Calculated properties

CdI2, two-dimensional (2D) nanosheet
functional: DFT-HSE06
calculated band gap: 3.77 eV

Pt3Ni5Si4 [#156]
functional: PET-OMat-S (machine-learned potential)
formation energy: -0.51 eV per atom